Simulation summary

Q: What does DFT (r2SCAN) give for K₂HfO₃ (112̄0) in P6₃/mcm?
A: The surface energy is 0.55 J/m².

Task: estimate the DFT (r2SCAN) result for Mg₈Cd₁₅GeS₂₄ (111̄) in P1.
Answer: surface energy 0.44 J/m²